Simulation summary

ordered Ga0.2Al0.8As (Cm); HSE06@PBE; calculated band gap Eg: 2.07 eV